## N on O's site in amorphous InGaZnO4 of low density (4.75 g/cm³), at an O site originally bonded to Ga at 1.82 Å, In at 2.15 Å, In at 2.16 Å
HSE06 (relaxed in HSE06) results
remark: a learned potential made the glass; not checked against measurements, and a related check on crystals missed; one site in one model
(+1/0) thermodynamic transition level below the conduction band edge: 1.87 eV
(0/-1) thermodynamic transition level below the conduction band edge: 0.83 eV
(+1/-1) thermodynamic transition level above the valence band edge: 1.41 eV
(+1/0) thermodynamic transition level above the valence band edge: 0.89 eV
(0/-1) thermodynamic transition level above the valence band edge: 1.93 eV

## one Cl atom replacing one O atom in amorphous In-Ga-Zn oxide (In:Ga:Zn atomic ratio 2:1:2), O site, original bond lengths 1.82 Å (Ga) and 2.17, 2.27, 2.31 Å (In)
HSE06 (relaxed in HSE06) results
remark: a learned potential made the glass; not checked against measurements; one site in one model
(+1/-1) thermodynamic transition level below the conduction band edge: -1.01 eV